W₂Nb₅ [R3̄m, #166] by PBEsol -> mean atomic volume 16.9 A^3/atom
SbH₄Br [P4/nmm, #129] by HSE06+D3 -> calculated Eg (direct) 4.533 eV, hole effective mass mh* harmonically averaged over directions 1.035 m_0
Fe₂CuAuO₄ [P6̄m2, #187], +2.4% biaxial strain in the (0001) plane, other dimensions held by PBEsol (remark: doubtful: it relaxed to a cell whose proportions differ from the given one's by over 8%) -> net magnetization 0.26 μB/atom
Sn₃Ge₇Si₂ [Cm, #8] by SCAN -> calculated band gap 0.00 eV
PrTeCl [P4/nmm] by r2SCAN (remark: doubtful: so small a gap may close between the k-points) -> calculated band gap 0.03 eV
C₆H₂B₂Cl₂Se₄ [P1̄, #2], -2% biaxial strain in the (001) plane by rVV10 -> average electron effective mass 1.05 m_0
Al₆Sr₄O₁₂S [I4̄3m, #217] by r2SCAN -> isotropic shear modulus μ (Hill approximation) 32.91 GPa, E_VRH 88.00 GPa, stiffness matrix element C11 123.4 GPa, stiffness matrix element C12 73.16 GPa, stiffness matrix element C44 39.42 GPa
V₂CO [P6₃/mmc, #194], +3.6% shear strain between [0001] and [1-100] by LDA -> N(E) within ~0.2 eV of EF 0.631 states/eV per atom
Ca₅P₈ [C2/m, #12], +1% biaxial strain in the (001) plane by SevenNet-0 (machine-learned potential) -> E_strain 1.225 meV/atom, average in-plane stress (tensile positive) 0.856 GPa
SrPS₄ [P1̄, #2] by PBEsol -> length of lattice vector a 6.118 Å, unit cell dimension b 6.990 Å, lattice parameter c 7.544 Å, theoretical density 2.805 g/cm³, mean distance to the closest neighbouring atom 2.199 Å
ScAgSe₂ [P3m1, #156], on the lattice of AgAlSe2 by HSE06 -> mean distance to the closest neighbouring atom 2.554 Å, average nearest-neighbor distance at the 6-coordinate Sc site 2.636 Å
C₁₄H₈Fe₂N₆O₄S₄ [P1̄, #2], at 8 GPa by HSE06+D3 -> maximum atom-resolved spin moment 3.189 μB
CdKN₃O₆ [R3, #146] by CAM-B3LYP -> calculated band gap 7.60 eV
Mn2HgS2Te [I-4m2] by PBEsol+SOC (remark: not the ground state) -> net magnetization 1.62 μB/atom
gamma-Ti₃O₅, +3% shear strain between [010] and [100] by r2SCAN (remark: doubtful: the average over energy may be far from the value at the Fermi level itself, and can even change the other way) -> N(E) within ~0.4 eV of EF 0.679 states/eV per atom
LiKCsSb [P2₁/m, #11] by PBEsol (remark: without LO-TO splitting) -> highest-frequency Γ mode without LO–TO splitting 453 cm⁻¹
TaNi [Pm-3m] by r2SCAN -> theoretical density 13.98 g/cm³, mean distance to the closest neighbouring atom 2.644 Å, length of lattice vector a 3.053 Å, average nearest-neighbor distance at the 8-coordinate Ni site 2.644 Å
PdNiNa₂Cs₂Se₄ [Pmm2, #25] by r2SCAN -> calculated band gap 0.57 eV
Al₃Cu₂Pd [P4/mmm, #123], -1.6% biaxial strain in the (001) plane by HSE12 -> N(E) within ~0.2 eV of EF 0.144 states/eV per atom
FeMnCs₂C₆N₆ [Fm3̄m, #225] by mBEEF -> calculated band gap 3.08 eV
Ti3VS3Se5 [P3m1] by rev-vdW-DF2 -> length of lattice vector a 3.384 Å, lattice parameter c 24.52 Å, theoretical density 4.683 g/cm³, mean distance to the closest neighbouring atom 2.497 Å, smallest first-neighbour distance of vanadium 2.416 Å, longest V bond length in the first coordination shell 2.416 Å
AgZrNO [P4/mmm], at 10 GPa by PBEsol -> mean atomic volume 11.5 A^3/atom
BClBrI [P2₁/m, #11] by r²SCAN+D3(BJ) -> average electron effective mass 2.08 m_0
RhFe₄Cr [F4̄3m, #216], +1.5% biaxial strain in the (001) plane by LDA (remark: doubtful) -> N(E) within ~0.2 eV of EF 0.946 states/eV per atom, spin polarisation near the Fermi level 27.12 %, maximum atom-resolved spin moment 1.613 μB, MAE per atom (> 0 for easy axis) -0.020 meV/atom, K_MCA (> 0 for an easy axis) -0.292 MJ/m³, μ_orb of the most magnetic element 0.013 μB